Crystal	Space group	Theory	Result	experiment
CrRb₃N₃	P1̄, no. 2	r²SCAN	ρ 3.76 g/cm³; decomposition energy (negative if stable) 6 meV per atom; cohesion energy 3.23 eV atom⁻¹	-
Li2SnO3	C2/m	r²SCAN	ρ 5.03 g/cm³; decomposition energy (negative if stable) -45 meV per atom; cohesion energy 4.55 eV atom⁻¹	Li2SnO3 (β, C2/c): density 4.98 g/cm³ (single crystal, X-ray density, X-ray diffraction)
MgS	F-43m	r²SCAN	ρ 2.06 g/cm³; decomposition energy (negative if stable) 31 meV per atom; cohesion energy 3.98 eV atom⁻¹	MgS (Fm-3m): cohesive energy 185 kcal/mol (six-coordinate structure); MgS (cubic, Fm-3m): density 2.68 g/cm³ (298 K)
Be₂Rh	Fd3̄m, no. 227	PBEsol	ρ 7.10 g/cm³; density of states at the Fermi level 0.46 per eV per atom	Be2Rh (phase not stated): density 6.775 g/cm³ (X-ray density)
NbZrP	P6̄2m, no. 189	r²SCAN	ρ 6.99 g/cm³; decomposition energy (negative if stable) 132 meV per atom; cohesion energy 6.23 eV atom⁻¹; density of states at the Fermi level 0.96 per eV per atom	-
pyrite-type SiN₂	-	r²SCAN	ρ 4.26 g/cm³; decomposition energy (negative if stable) 375 meV per atom; cohesion energy 5.37 eV atom⁻¹	-
SrLi₄As₂	R3̄m, no. 166	r²SCAN	ρ 3.28 g/cm³; decomposition energy (negative if stable) -13 meV per atom; cohesion energy 2.98 eV atom⁻¹	-
ThPtTe	P4/nmm, no. 129	r²SCAN	ρ 11.58 g/cm³; density of states at the Fermi level 0.288 per eV per atom	-
NaGaI3Br	P21/c	r²SCAN+rVV10	ρ 4.12 g/cm³; decomposition energy (negative if stable) 4 meV per atom; cohesion energy 2.63 eV atom⁻¹	-
V2AlB2	P-6m2	PBE	ρ 4.62 g/cm³; decomposition energy (negative if stable) 73 meV per atom; cohesion energy 5.96 eV atom⁻¹; density of states at the Fermi level 0.49 per eV per atom	-
BaICl	Pnma	r²SCAN+rVV10	ρ 4.84 g/cm³; decomposition energy (negative if stable) -46 meV per atom; cohesion energy 4.28 eV atom⁻¹	BaICl (Pnma): density 4.6 g/cm³ (Eu-doped)
Ag₃RbCs₂As₂	R3̄m, no. 166	r²SCAN+rVV10	ρ 5.42 g/cm³; decomposition energy (negative if stable) 34 meV per atom; cohesion energy 2.66 eV atom⁻¹	-
BeBaSb₂	P4/nmm, no. 129	r²SCAN+rVV10	ρ 5.78 g/cm³; cohesion energy 3.55 eV atom⁻¹; density of states at the Fermi level 0.086 per eV per atom	-
A15 Ta₃Ge	-	r²SCAN	ρ 15.00 g/cm³; cohesion energy 7.13 eV atom⁻¹; density of states at the Fermi level 1.206 per eV per atom	Ta3Ge (Fe3P type, I-4): density 14.83 g/cm³ (X-ray density, X-ray powder diffraction)
WInO₃	Pm3̄m, no. 221	PBEsol	ρ 9.26 g/cm³; density of states at the Fermi level 0.22 per eV per atom	-
KCo2In9	P6/mmm	r²SCAN	ρ 7.04 g/cm³; decomposition energy (negative if stable) 1 meV per atom; cohesion energy 2.77 eV atom⁻¹; density of states at the Fermi level 0.23 per eV per atom	-